Computed values

Task: estimate the DFT-r2SCAN result for a FeNi3Pt4(100) slab (I4/mmm, #139) (film thickness 5.7 Å).
Answer: net magnetization 1.0 μB per atom

Task: estimate the DFT-r2SCAN result for an AgCu(100) slab (P4/nmm, #129) (film thickness 7.1 Å).
Answer: calculated energy gap 0.0 eV

Q: What does DFT-HSE06 give for a (11-20) film of RbTeF6 (about 8 Å thick (on the ordered crystal's own axes), with Br for the outermost F)?
A: The work function φ is 7.1 eV.

Task: estimate the DFT-HSE06 result for orthorhombic AgGaSe2.
Answer: enthalpy of formation -0.6 eV per atom
As measured, AgGaSe2 (I-42d) has a formation enthalpy of -239.4 kJ/mol (298 K, EMF).

Task: estimate the DFT (LDA) result for a D019 InTi3(10-10) slab (film thickness 10.1 Å).
Answer: work function φ 4.3 eV

Q: What does DFT-r2SCAN give for a MnS4TiV(010) slab (Cm, #8) (film thickness 8.1 Å)?
A: The largest local spin magnetic moment μ_spin is 4.392 μ_B.

Task: estimate the MACE-MPA-0 (machine-learned potential) result for the (110) surface of Hf4ZrC5 (I4/m) (15.5 Å film).
Answer: specific surface energy 2.8 J/m^2

Q: What does AM05 give for Co2NiPtCu6 (Pm) (remark: doubtful: it includes the strain energy of another functional's geometry)?
A: The enthalpy of mixing ΔH_mix from the R3m end members CoNiCu3 and CoPtCu3 is -20.30 meV per atom.

Task: estimate the HSE12 result for P substituting for Fe in LiLa2FeO6 (R-3) (1 in 4) (remark: not the ground state).
Answer: calculated maximum gap around the Fermi energy 3.044 eV, calculated E_gap (HOMO-LUMO) 3.044 eV, net spin magnetisation per cell 9 μ_B and largest local spin magnetic moment μ_spin 2.802 μ_B

Q: What does r2SCAN+rVV10 give for the neutral point defect V_P (site 5 of 6) in Al4B3GaP8 (Cm, #8) (supercell of 32 atoms) (remark: doubtful: the moment doesn't fit the electron count, so bands are partly filled on this k-mesh)?
A: The net spin magnetisation per cell is 0.562 μ_B and the largest local spin magnetic moment μ_spin is 0.172 μ_B.

Q: What does SevenNet-0 (machine-learned potential) give for Cl6MgMnRb (C2, #5) (remark: doubtful)?
A: The bulk modulus K is 17 GPa.

Task: estimate the DFT-PBEsol result for a Co2NiRh(110) slab (P4mm, #99) (film thickness 7.2 Å).
Answer: density of electronic states g(E) within roughly 0.2 eV on either side of the Fermi level 1.380 states/eV per atom, spin polarisation of the electronic states near the Fermi level -49.98 % and largest local spin magnetic moment μ_spin 1.888 μ_B

Task: estimate the HSE06+D3(BJ) result for a freestanding sheet of Hf2S5SeSn (Cm, #8) (layer count 1).
Answer: calculated energy gap 1.6 eV

Q: What does r2SCAN+SOC give for a neutral Pt-on-Bi antisite in Pt5SiBi (P4/mmm) (28-atom cell) (remark: doubtful: the average over energy may be far from the value at the Fermi level itself, and can even change the other way)?
A: The density of electronic states g(E) within roughly 0.4 eV on either side of the Fermi level is 0.465 states/eV per atom.

Q: What does DFT-PBEsol give for the (11-20) surface of EuAl2Ge2 (P-3m1) (6.3 Å film)?
A: The nearest-neighbor distance averaged over all atoms is 2.622 Å, the film thickness (nucleus to nucleus) is 4.589 Å and the shortest interatomic distance d_min is 2.507 Å.

Q: What does MACE-MPA-0 (machine-learned potential) give for Hf5TiCo4Li6 (Amm2)?
A: The bulk modulus K is 76 GPa.

Q: What does DFT (LDA) give for an AlIrO4(100) slab (Cmmm, #65) (film thickness 12.4 Å)?
A: The work function φ is 7.5 eV.

Task: estimate the PBEsol+SOC result for the neutral point defect V_As in AsSU (I4/mmm, #139) (supercell of 30 atoms) (remark: doubtful).
Answer: density of electronic states g(E) within roughly 0.4 eV on either side of the Fermi level 1.470 states/eV per atom, net spin magnetisation per cell 13.95 μ_B, largest local spin magnetic moment μ_spin 1.344 μ_B and maximum absolute site-resolved orbital moment m_orb 1.783 μ_B

Q: What does DFT-PBEsol give for CuFeGe3Mn (Imma, #74)?
A: The volume per atom is 14 A^3/atom.

Q: What does PBEsol+DMFT give for the neutral point defect Vac_V in Se4VZr (P21, #4) (supercell of 24 atoms)?
A: The largest long-lived d-shell local moment in the paramagnetic state is 1.010 μ_B and the highest instantaneous on-site magnetic moment of the d electrons is 2.023 μ_B.

Task: estimate the DFT-r2SCAN result for TiPt4Au4 (Cm).
Answer: density of electronic states g(E) within roughly 0.4 eV on either side of the Fermi level 0.375 states/eV per atom and enthalpy of mixing ΔH_mix from the I4/mmm end members TiPt8 and TiAu8 -16.61 meV per atom

Q: What does rev-vdW-DF2 give for Bi2CaO4 (R-3m, #166)?
A: The lowest optical-branch frequency at the BZ center (negative for an imaginary mode) is 41.91 cm⁻¹.

Q: What does DFT-PBEsol give for SnGe2Si3N8 (Cc)?
A: The enthalpy of formation is -0.6 eV per atom.

Q: What does DFT-HSE06 give for a freestanding sheet of BrFSn (P21/m, #11) (3-layer slab)?
A: The electron affinity is 1.9 eV.

Q: What does DFT-HSE06 give for a B2Hf2In(110) slab (Cmmm, #65) (film thickness 9.1 Å)?
A: The density of electronic states g(E) within roughly 0.2 eV on either side of the Fermi level is 0.258 states/eV per atom.

Q: What does r2SCAN+D3(BJ) give for a sheet of Mo2SSe2Te (Cm) (2 layers) (remark: doubtful)?
A: The ionisation energy is 5.4 eV.

Q: What does DFT-HSE06 give for C3NV2Zr2 (C2/m, #12)?
A: The volume per atom is 11 A^3/atom.

Q: What does DFT-HSE06 give for Ge3SSeTe (P1, #1)?
A: The unit cell dimension a is 3.966 Å, the b-axis lattice constant is 8.435 Å and the unit cell dimension c is 9.345 Å.

Task: estimate the HISS result for a neutral Pd vacancy in pyrite-type PdN2 (Pa-3) (48-atom cell) (remark: doubtful: the k-points may have missed a band edge, or a crossing of bands).
Answer: calculated maximum gap around the Fermi energy 0.516 eV and calculated E_gap (HOMO-LUMO) 0.516 eV

Task: estimate the HSEsol result for a C2SSiTi4(11-20) slab (P-6m2, #187) (film thickness 6.2 Å).
Answer: calculated energy gap 0.0 eV

Q: What does DFT-HSE06 give for an Al2CFe2La2(010) slab (C2/m, #12) (film thickness 8.4 Å)?
A: The density of electronic states g(E) within roughly 0.2 eV on either side of the Fermi level is 0.456 states/eV per atom.

Task: estimate the DFT-r2SCAN result for an AlGaS4Sr(101) slab (P4/nbm, #125) (film thickness 9.2 Å).
Answer: ionisation energy 6.3 eV